When Cd5HgS3TeSe2 [Cm, No. 8] is calculated with Stillinger-Weber (force field), the speed of sound (shear waves, polycrystal) is 2.279 km s⁻¹ and the Debye temperature from elastic wave velocities is 250.9 K.

We ran MACE-MPA-0 (machine-learned potential) on magnesium cobalt rhodium silicide (Mg4CoRh3Si2) [Amm2, No. 38] and found that its speed of sound (shear waves, polycrystal) is 2.646 km s⁻¹ and its Debye temperature from elastic wave velocities is 353.8 K.